[MS-B86bl] Mg4AsPN6 (No. 8): m_h* (harmonic average over directions) = 1.355 m0, alloy formation enthalpy from the Cmc21 parent compounds Mg2PN3 and Mg2AsN3 = 7.111 meV per atom